CsK2Yb(PO4)2 (P-3m1)
functional: DFT-r2SCAN
hole mass (in the ab plane): 8.7 m_e
hole mass (along c): 13 m_e

SrGe2B2O8 (Pnma)
functional: DFT-r2SCAN
hole mass (along b): 11 m_e
hole mass (along a): 23 m_e
hole mass (along c): 47 m_e

Pb7V4O8F18 (P21/c)
functional: DFT-r2SCAN
hole mass (along a): 1.9 m_e
hole mass (along b): 32 m_e

C24H16Au2N8Pt (P-1)
functional: r²SCAN+rVV10
hole mass (along a): 5.7 m_e
hole mass (at 14° from c): 11 m_e

BiWO4F (C2/m)
functional: DFT-r2SCAN
hole mass (at 19° from a): 1.7 m_e
hole mass (along b): 1.9 m_e
hole mass (at 19° from the normal to the ab plane): 3.2 m_e

NH4GaF4 (I4/mcm)
functional: r²SCAN+rVV10
hole mass (in the ab plane): 6.8 m_e
hole mass (along c): 6.1 m_e

Bi2ZrS5 (Cmcm)
functional: r²SCAN+rVV10
hole mass (along a): 0.38 m_e
hole mass (along c): 0.66 m_e
hole mass (along b): 4.0 m_e

RbYHgTe3 (Cmcm)
functional: r²SCAN+rVV10
hole mass (along a): 0.18 m_e
hole mass (along c): 1.0 m_e
hole mass (along b): 2.0 m_e

Cs3Dy2YS6 (C2/m)
functional: r²SCAN+rVV10
hole mass (along b): 0.71 m_e
hole mass (along a): 0.71 m_e
hole mass (normal to the ab plane): 4.8 m_e

BaSi2P2 (P42mc)
functional: DFT-r2SCAN
hole mass (in the ab plane): 0.36 m_e
hole mass (along c): 0.33 m_e

monoclinic strontium metaniobate
functional: DFT-r2SCAN
hole mass (at 7° from the normal to the bc plane): 4.5 m_e
hole mass (at 7° from c): 10 m_e
hole mass (along b): 16 m_e

CoFeAlO4 (P41)
functional: r²SCAN+U
hole mass (in the ab plane): 4.9 m_e
hole mass (along c): 12 m_e

Cu2ZnSnS4 (copper zinc tin sulfide) (P-42c)
functional: DFT-r2SCAN
hole mass (in the ab plane): 0.86 m_e
hole mass (along c): 0.74 m_e

Ba4AcIr3O12 (C2/m)
functional: DFT-r2SCAN
hole mass (along b): 2.5 m_e
hole mass (along a): 2.6 m_e

LiHg2Cl5 (P1)
functional: r²SCAN+rVV10
hole mass (at 13° from [1−10]): 1.5 m_e
hole mass (at 2° from [111]): 2.8 m_e
hole mass (at 9° from [10−1]): 7.7 m_e

layered LiRhO2 (R-3m)
functional: DFT-r2SCAN
hole mass (in the ab plane): 3.3 m_e
hole mass (along c): 5.6 m_e

Cs3CoBr5 (I4/mcm)
functional: r²SCAN+U+rVV10
hole mass (in the ab plane): 3.1 m_e
hole mass (along c): 14 m_e

ordered Mg0.5Cd0.5S (I41/amd)
functional: DFT-r2SCAN
hole mass (in the ab plane): 0.41 m_e
hole mass (along c): 49 m_e

CaBi2SnO6 (R3)
functional: DFT-r2SCAN
hole mass (in the ab plane): 12 m_e
hole mass (along c): 11 m_e

Ca3Al3SbSi2O14 (P321)
functional: DFT-r2SCAN
hole mass (in the ab plane): 10 m_e
hole mass (along c): 5.1 m_e

Sr5Sb3O (I4/mcm)
functional: r²SCAN+rVV10
hole mass (in the ab plane): 0.43 m_e
hole mass (along c): 9.7 m_e

KYCdSe3 (Cmcm)
functional: r²SCAN+rVV10
hole mass (along a): 0.79 m_e
hole mass (along b): 0.93 m_e
hole mass (along c): 2.4 m_e

Ca3Fe2O5Br2 (I4/mmm)
functional: r²SCAN+U+rVV10
hole mass (in the ab plane): 0.73 m_e

(NH4)2Si(NH3)S3·2NH3 (P-1)
functional: r²SCAN+rVV10
hole mass (at 24° from [01−1]): 17 m_e
hole mass (at 15° from [011]): 28 m_e
hole mass (at 8° from a): 38 m_e